Ru (space group P63/mmc), in uniaxial strain normal to (11-20), lateral lattice held; r²SCAN (remark: past the first instability in r2SCAN); d(Ru–Ru) (most elongated Ru–Ru bond, tensile strain ε = 12%) 3.029 Å; d(Ru–Ru) (most elongated Ru–Ru bond, tensile strain ε = 15%) 3.110 Å; d(Ru–Ru) (most elongated Ru–Ru bond, tensile strain ε = 18%) 3.191 Å; d(Ru–Ru) (most elongated Ru–Ru bond, tensile strain ε = 21%) 3.272 Å; d(Ru–Ru) (most elongated Ru–Ru bond, tensile strain ε = 24%) 3.353 Å
cubic AlRu (space group Pm-3m), under a constant hydrostatic tension of 2 GPa, in tension along [100], other stresses relaxed, stress and strain counted from the hydrostatic state; r²SCAN; d(Ru–Ru) (most elongated Ru–Ru bond, tensile strain ε = 0%) 2.990 Å; d(Ru–Ru) (most elongated Ru–Ru bond, tensile strain ε = 1%) 3.020 Å; d(Ru–Ru) (most elongated Ru–Ru bond, tensile strain ε = 2.5%) 3.065 Å; d(Ru–Ru) (most elongated Ru–Ru bond, tensile strain ε = 5%) 3.140 Å; d(Ru–Ru) (most elongated Ru–Ru bond, tensile strain ε = 7.5%) 3.214 Å; d(Ru–Ru) (most elongated Ru–Ru bond, tensile strain ε = 10%) 3.289 Å